First-principles data

* isolated neutral V–Tc diatomic system, lowest state found, impact parameter b = 0, vs. E_cm: scalar-relativistic ωB97M-V (remark: not checked against measurements) distance of closest approach at 1 eV 1.499 Å, distance of closest approach at 3 eV 1.446 Å, distance of closest approach at 10 eV 1.339 Å, distance of closest approach at 30 eV 1.192 Å, distance of closest approach at 100 eV 0.988 Å, distance of closest approach at 300 eV 0.794 Å
* an isolated pair of neutral V and Au atoms, lowest electronic state found, head-on collision, by centre-of-mass energy: scalar-relativistic MP2 (remark: not checked against measurements) distance of closest approach at 3000 eV 0.4612 Å
* isolated neutral N–Zn diatomic system, lowest state found, impact parameter b = 0, vs. E_cm: scalar-relativistic ωB97M-V (remark: not checked against measurements) distance of closest approach at 1000 eV 0.3757 Å, distance of closest approach at 3000 eV 0.2321 Å
* isolated neutral Co–Rb diatomic system, lowest state found, impact parameter b = 0, vs. E_cm: scalar-relativistic r2SCAN (remark: not checked against measurements) distance of closest approach at 300 eV 0.800 Å, distance of closest approach at 1000 eV 0.582 Å, distance of closest approach at 3000 eV 0.4038 Å
* an isolated pair of neutral B and Os atoms, lowest electronic state found, head-on collision, by centre-of-mass energy: scalar-relativistic CCSD(T) (remark: not checked against measurements; lacks spin-orbit coupling, which matters here) distance of closest approach at 1 eV 1.372 Å, distance of closest approach at 3 eV 1.320 Å, distance of closest approach at 10 eV 1.205 Å, distance of closest approach at 30 eV 1.042 Å, distance of closest approach at 100 eV 0.820 Å, distance of closest approach at 300 eV 0.616 Å
* isolated neutral Ne–Ga diatomic system, lowest state found, impact parameter b = 0, vs. E_cm: scalar-relativistic PBE0 (remark: not checked against measurements) distance of closest approach at 1000 eV 0.4237 Å, distance of closest approach at 3000 eV 0.2781 Å
* isolated neutral Y–W diatomic system, lowest state found, impact parameter b = 0, vs. E_cm: scalar-relativistic LDA (remark: not checked against measurements) distance of closest approach at 300 eV 0.935 Å, distance of closest approach at 1000 eV 0.698 Å, distance of closest approach at 3000 eV 0.515 Å
* an isolated pair of neutral He and Co atoms, lowest electronic state found, head-on collision, by centre-of-mass energy: scalar-relativistic MP2 (remark: not checked against measurements) distance of closest approach at 1 eV 1.478 Å, distance of closest approach at 3 eV 1.217 Å, distance of closest approach at 10 eV 0.970 Å, distance of closest approach at 30 eV 0.752 Å, distance of closest approach at 100 eV 0.529 Å, distance of closest approach at 300 eV 0.3621 Å